Simulation summary

Si: the Si(001) surface with 1 Cl, 1 P and 4 H added, structure 02f9cf
functional: PBEsol
energy from the start: -0.30 eV

HfO2: the (−111) surface of monoclinic HfO2 with 1 C, 2 F and 3 H added, structure 567991
functional: PBEsol
energy from the start: -5.80 eV

TiN: the TiN(001) surface with 3 O added, structure f76831
functional: PBEsol
energy from the start: -1.06 eV

AlN: AlN with 3 H added, in charge state +1, structure d13520
functional: PBEsol
energy from the start: -1.21 eV

SiO2: α-quartz with 2 O added, structure 9a8b66
functional: PBEsol
energy from the start: -3.15 eV

InSe: monolayer InSe with 2 O and 1 H added, and 1 In and 1 Se removed, structure b2472d
functional: r2SCAN
energy from the start: -0.38 eV

GaN: GaN with 1 C, 1 Ga and 1 O added, and 2 N removed, in charge state +1, structure 6585d8
functional: PBEsol
energy from the start: 0.12 eV

InP: InP with 2 N added, and 2 In and 1 P removed, structure d3e2cf
functional: PBEsol
energy from the start: -0.48 eV

SiC: 4H-SiC with 3 C removed, structure a7c128
functional: PBEsol
energy from the start: -0.59 eV

Al2O3: α-Al2O3 with 1 C, 1 Mg and 2 H added, and 2 Al removed, in charge state +2, structure 45a625
functional: PBEsol
energy from the start: -0.29 eV

Ge: the Ge(001) surface with 3 O and 1 P added, structure 2a28c8
functional: PBEsol
energy from the start: -0.62 eV

ZrO2: monoclinic ZrO2 with 2 O, 1 Si and 1 H added, and 1 Zr removed, in charge state −1, structure 015c2c
functional: r2SCAN
energy from the start: -1.89 eV